Within PBE+D3(BJ), As substituting for Te in PtSTe (P3m1) (1 in 9) is found to have an average DOS within approximately ±0.4 eV of the Fermi level of 0.241 states/eV per atom.
Within HSE06, a sheet of GeSb2Se2Te2 (R3m) (2 layers) (remark: doubtful) is found to have an electron affinity of 5.59 eV.
A neutral Te vacancy (site 3 of 4) in a sheet of BiSbSeTe2 (20-atom cell) was studied in r²SCAN, where its vertical height h between the lowest and highest atoms equals 7.505 Å, its average displacement of first-nearest-neighbor atoms away from the defect site equals -0.130 Å and its maximum atomic displacement in the host lattice equals 0.411 Å.
A Zr substitutional on Ta in Na₂TaNbO₆ (R3, #146) (site fraction 1/4) was studied in r²SCAN, where its calculated largest energy gap near the Fermi level equals 4.627 eV and its calculated occupied-unoccupied gap equals 0.032 eV.
A 2D sheet of 3R-tungsten disulfide (R3m, #160) (1L) was studied in PBE+D3(BJ), where its energy of cleavage equals 0.55 J m⁻².
Within PBEsol, a sheet of InSb3Se3TeS2 is found to have a lattice parameter along the a axis of 3.961 Å, a lattice parameter b of 6.930 Å, an average nearest-neighbor distance ⟨d_NN⟩ of 2.718 Å, a vertical height h between the lowest and highest atoms of 6.914 Å, an average distance between Te and its 3 nearest neighbours of 3.023 Å and an average distance between S and its 3 nearest neighbours of 2.730 Å.
HfZr3C4 (Cmmm) was studied in optB88-vdW, where its E_form equals -1.07 eV per atom.
Within PBEsol, the (100) surface plane of ScInO₃ (C2/m, #12) (film 5.8 angstroms in thickness) (remark: doubtful: it includes the strain energy of another functional's geometry) is found to have a surface energy γ of 0.95 J m⁻².
The (100) surface plane of WMo₂Ni₂ (C2/m, #12) (film 7.9 angstroms in thickness) was studied in PBE, where its average nearest-neighbor distance ⟨d_NN⟩ equals 2.558 Å, its z_max − z_min of the slab's atomic positions equals 6.572 Å and its minimum interatomic distance equals 2.545 Å.
Within PBEsol, rock-salt tin arsenide (Fm3̄m, #225) (remark: doubtful) is found to have an average DOS within approximately ±0.2 eV of the Fermi level of 0.333 states/eV per atom.
Ti₄SnGeO₁₂ (C222, #21) was studied in rigid-ion Morse (force field) (remark: doubtful: the cell and its end members may not have kept one structure), where its formation energy referenced to the C222 phases of Ti₂SnO₆ and Ti₂GeO₆ equals 4.846 meV/atom.
Within vdW-DF-cx, the (112̄0) surface plane of NiPt (P6̄m2, #187) (film 6.8 angstroms in thickness) is found to have an average DOS within approximately ±0.2 eV of the Fermi level of 1.727 states/eV per atom, a spin polarization P close to the Fermi level of -56.40 % and a largest atomic spin magnetic moment of 0.833 Bohr magnetons.
Within HSE06@PBE, the (001) surface of orthorhombic ZnSb (Pbca) (12.1 Å film) is found to have a calculated minimum direct energy gap of 1.095 eV.
RbAgIn₂Br₈ (P1̄, #2) was studied in r²SCAN, where its atomic volume equals 31.6 Å³/atom.
Within PBE, CsRbSr₂Cl₆ (Amm2, #38) is found to have a K_0 of 17 GPa.
Within PBEsol, Ba₂TiNbO₆ (Cmmm, #65) is found to have an average DOS within approximately ±0.4 eV of the Fermi level of 0.213 states/eV per atom.